According to SevenNet-0 (machine-learned potential), arsenic at the sulfur position (next to 1 Nb and 2 Ta) in TaNb<sub>2</sub>WS<sub>8</sub> [Pmm2] (site fraction 1/16) (remark: doubtful: it includes the strain energy of another functional's geometry) has a substitutional energy of 1.3 eV.
According to DFT (PBEsol), Mn substituting for Co in Co2HfSi2 [I4/mmm] (1 in 10) has a mean density of states in a window of roughly ±0.4 eV centred on E<sub>F</sub> of 0.604 states/eV per atom.
At the r²SCAN+rVV10 level, tin at the selenium position (next to 1 Ti and 2 Zr) in ordered Zr<sub>0.5</sub>Ti<sub>0.5</sub>Se<sub>2</sub> [P2/m] (site fraction 1/16) shows a mean density of states in a window of roughly ±0.4 eV centred on E<sub>F</sub> of 0.489 states/eV per atom.
According to DFT (PBEsol), nitrogen at the boron position (6-fold site) in Ru<sub>2</sub>B<sub>3</sub> [P6<sub>3</sub>/mmc] (site fraction 1/24) has a mean density of states in a window of roughly ±0.4 eV centred on E<sub>F</sub> of 0.290 states/eV per atom.
At the HSEsol level, the (010) face of Mg<sub>2</sub>PtPd<sub>3</sub> [Cmmm] (thickness t = 18.2 Å) shows a calculated band-gap energy of 0.0 eV.
At the HSE12 level, the (101) surface of MgSc4Ag [P4/mmm] (12.6 Å film) shows a calculated band-gap energy of 0.0 eV.
According to HSE06 hybrid DFT, a (110) slab of Rh<sub>5</sub>CoAl<sub>4</sub> (~8 Å thick, outermost Al replaced by Ni) (remark: doubtful) has a work function of 4.5 eV.
At the DFT-LDA level, the (10-10) surface of YRhIn [P-62m] (6.4 Å film) shows a calculated band-gap energy of 0.0 eV.